First-principles data

Calculations on ScZrIr2 [Cmmm] with mBEEF yield a DOS within ~0.2 eV of E_F of 0.510 states/eV per atom and a mean Fermi speed of 5.205 10⁵ m/s.
With r2SCAN-L, we obtain for Ag2MnPbSe4 [I-42m] a calculated band gap of 0.00 eV.
Calculations on Sc2SbAsO6 [R3m] (+1.6% equibiaxial strain in (10-10)) with GGA-PBEsol yield a cell volume per atom of 14.7 Å3/atom.
Calculations on ordered SrAgSi0.5Ge0.5 [P4mm] with r²SCAN yield a cell volume per atom of 24.8 Å3/atom.